UPdSn (space group F-43m) by r2SCAN meta-GGA → magnetic moment 0.00 μB/atom
BaY2Pd3 (space group Cmcm) by r2SCAN meta-GGA → magnetic moment 0.00 μB/atom
Cs2TeBrClF4 (space group P21/c) by r2SCAN meta-GGA → magnetic moment 0.00 μB/atom
RhIrPt (space group Cmcm) by r2SCAN meta-GGA → magnetic moment 0.00 μB/atom
BaNbReO7 (space group P21) by r2SCAN meta-GGA → magnetic moment 0.00 μB/atom
La2NF (space group Fd-3m) by r2SCAN meta-GGA → magnetic moment 0.00 μB/atom
Ca3Mg5F16 (space group C2/c) by r2SCAN+rVV10 → magnetic moment 0.00 μB/atom
Th2N2Te (space group I4/mmm) by HSE06 hybrid DFT → magnetic moment 0.00 μB/atom
TaVO5 (space group Pnma) by r2SCAN+U+rVV10 → magnetic moment 0.00 μB/atom
Pd4Ga3Sb (space group P21) by r2SCAN meta-GGA → magnetic moment 0.00 μB/atom
zirconium diarsenide (space group I4/mcm) by r2SCAN meta-GGA → magnetic moment 0.00 μB/atom
chromium vanadate (space group Cmmm) by r2SCAN meta-GGA → magnetic moment 0.50 μB/atom
ThAgAsO (space group Cmme) by r2SCAN meta-GGA → magnetic moment 0.00 μB/atom
Ta4Os4Ir4Zn3Al (space group P-43m) by r2SCAN meta-GGA → magnetic moment 0.00 μB/atom
Mo6Re (space group C2/m) by r2SCAN meta-GGA → magnetic moment 0.00 μB/atom
Mn2HfO7 (space group Pa-3) by r2SCAN meta-GGA → magnetic moment 0.00 μB/atom